Simulation summary

With DFT-PBEsol, we obtain for a (100)-oriented surface of AlZnFe₂ in I-4m2 (3.6 Å film) a DOS near E_F (about ±0.2 eV) of 0.597 states/eV per atom and a highest spin moment of any atom of 1.581 Bohr magnetons. With optPBE-vdW, we obtain for Sr6PtBi2 in P-62m a DOS near E_F (about ±0.2 eV) of 0.743 states/eV per atom. With r2SCAN+SOC, we obtain for Cu₂Pt₃Mo in P4/mmm a DOS near E_F (about ±0.2 eV) of 0.602 states/eV per atom. With DFT-HSE06, we obtain for a thin film exposing the (010) face of AlIrLa (about 8 Å thick (on the ordered crystal's own axes), with In for the outermost Al) a DOS near E_F (about ±0.2 eV) of 0.579 states/eV per atom. With DFT-HSE06, we obtain for W₂Ta₃C₅ in Immm a DOS near E_F (about ±0.2 eV) of 0.304 states/eV per atom. With r2SCAN+SOC, we obtain for the (101) surface of PtPd2Al in I4/mcm (8.9 Å film) a DOS near E_F (about ±0.2 eV) of 0.570 states/eV per atom. With r2SCAN+SOC, we obtain for WTaCN in P-6m2 a DOS near E_F (about ±0.2 eV) of 0.156 states/eV per atom. With DFT-HSE06, we obtain for a (001)-oriented surface of Ni₂PdP in Cmcm (13.0 Å film) a DOS near E_F (about ±0.2 eV) of 0.341 states/eV per atom. With DFT-r2SCAN, we obtain for Al₄CuNi₂Pt in P4mm a DOS near E_F (about ±0.2 eV) of 0.308 states/eV per atom. Calculations on Mo₃NbTa₂ in P4/mmm with HISS yield a DOS near E_F (about ±0.2 eV) of 0.635 states/eV per atom. Calculations on a (001)-oriented surface of orthorhombic copper germanide (13.5 Å film) with DFT-HSE06 yield a DOS near E_F (about ±0.2 eV) of 0.212 states/eV per atom. Calculations on a two-dimensional structure of Ni₃IrSe₈ in P-3m1 (1 layer) with HSE06+D3(BJ) yield a DOS near E_F (about ±0.2 eV) of 0.365 states/eV per atom.